Computed values

When a surface Ti atom (bonded to 7 Si, and to N of the adsorbate; 0.2 Å above the adsorbate-free surface's top heavy atom; one of 2 alike) beside intact adsorbed Ta(NtBu)(NEt2)3 on bare C54-phase TiSi₂(001) (adsorbed at a surface density of 0.64 × 10¹⁴ per cm²) is calculated with r2SCAN ΔSCF on r2SCAN+rVV10 geometries (remark: its lab check passed, but had no case like this; the thin slab distorts; the surface is metastable, as it has a lower form; partly dissociated, with a bond stretched by over 18%; at best metastable, as a reacted form is lower; a bond of the surface opens), the binding energy offset of the titanium 2p3/2 photoemission peak from the substrate's own peak is 0.75 eV, the Ti 2p3/2 XPS shift due to initial-state effects, measured from the substrate's own peak is 0.96 eV and the final-state contribution to the Ti 2p3/2 core-level shift relative to the substrate peak is -0.21 eV.